DFT results

Calculations on Zr3TaC4 (Pm-3m) with PBEsol yield a density of states N(E) averaged over approximately EF ± 0.4 eV of 0.220 states/eV per atom, a G_Hill of 191.2 GPa, an E_VRH of 461.8 GPa, a ν_VRH of 0.207, a longitudinal acoustic velocity (polycrystalline average) of 7.780 km s⁻¹ and a vt (polycrystal) of 4.728 km s⁻¹.

Calculations on the (110) surface of TlBi (F-43m) (4.8 Å film) with PBEsol+D3 (remark: doubtful: it includes the strain energy of another functional's geometry) yield an E_surf of 0.37 J/m^2.